* AgCdCsSe2 (space group Cmme): r²SCAN+rVV10 net magnetization 0.00 Bohr magnetons per atom
* AuBe2 (space group I4/mmm): r2SCAN meta-GGA net magnetization 0.00 Bohr magnetons per atom